Computed values

| compound | symmetry | functional | remark | result |
|---|---|---|---|---|
| LaPt2Al2 intermetallic | P4/mmm, no. 123 | GGA-PBEsol | - | formation energy from the elements -1.02 eV atom⁻¹ |
| AgGa2SbSe2 | I-4m2, no. 119 | PET-MAD-S 1.6 (machine-learned potential) | without LO-TO splitting | highest Γ-point phonon frequency 237 cm^-1 |